Calculations on the Si(Al)-Zr(Al) associate in 2H-AlN (charge +1, spin 1/2, about C1 symmetry, nucleus: Al with 4 N at 1.87 to 1.92 Å, 2.99 Å from the atom with the most spin) with r2SCAN on HSE06 geometries (remark: the isotropic part lacks core polarization) yield an a_iso(²⁷Al) of 27.1 MHz and an axial part b of the aluminum-27 hyperfine interaction (A∥ = A_iso + 2b) of -0.36 MHz.